Calculated properties

Calculations on Cl7Nb2O [Cm, #8] with the Bethe-Salpeter equation (on r²SCAN's bands) yield a Bethe-Salpeter binding energy Eb of the first singlet exciton of 1.685 eV and a ΔEST of 400.9 meV.
With r²SCAN+rVV10 with independent particles and G0W0's gap, we obtain for GeHfSeTe2 [P21/m, #11] (gap: G0W0, wavelength: 1064, thickness: 500) an electronic contribution to the relative permittivity at the independent-particle level of 12.21.
Calculations on SrCu2O2 [I41/amd] (temperature: 300) with Boltzmann equation in PET-MAD, on a structure that the potential relaxed and DFT didn't yield a Tr(κL)/3 at 300 K (BTE, ML interatomic potential) of 2.29 W/m-K, a lattice contribution to the thermal conductivity at 300 K, maximum over all directions (Boltzmann transport, machine-learnt potential) of 2.31 W/m-K, a phonon thermal conductivity κph in the direction where it is lowest, from the Boltzmann equation with an ML potential at 300 K of 2.28 W/m-K, an anisotropy factor κ_lat(max)/κ_lat(min) at T = 300 K from the BTE with MLIP force constants of 1.01, an isotropic average of κl at 300 K in the absence of isotopic disorder (MLFF-based Boltzmann transport calculation) of 2.30 W/m-K and a mean relative phonon linewidth at 300 K (BTE, machine-learning potential) of 6.2 %.
With r2SCAN, we obtain for Cl2F2Hf [P2/c, #13] an optical permittivity ε_opt of 2.58.
Calculations on BeClI [I212121, #24] with rev-vdW-DF2 yield a formation enthalpy of -1.05 eV/atom.
With HSE06, we obtain for quartz-type boron orthophosphate [P3121, #152] a calculated direct gap Eg^dir of 9.49 eV.
With r²SCAN+rVV10, we obtain for AsGeNa [R3m, #160] a formation enthalpy of -0.35 eV/atom.
Calculations on LiPtTlZr [F-43m, #216] with r²SCAN+rVV10 yield a calculated direct gap Eg^dir of 1.86 eV.
With r²SCAN+rVV10, we obtain for BiBr3 [R-3c] a formation enthalpy of -0.79 eV/atom. Measurements on BiBr3 (P21/c) find a formation enthalpy of -264 kJ/mol.
With r²SCAN+rVV10, for the best-conducting or the mean polarisation, we obtain for 1T-NbTe2 [P-3m1] a lowest plasmon energy ħω_p (highest-conductivity or averaged polarization) of 18.36 eV.
Calculations on 1T-rhodium ditelluride [P-3m1, #164] with r²SCAN+rVV10 yield a magnetization M of 0.00 μB per atom.
Calculations on CsYMo2O8 [P-3m1] with r2SCAN yield a mean atomic volume of 21.3 A^3/atom.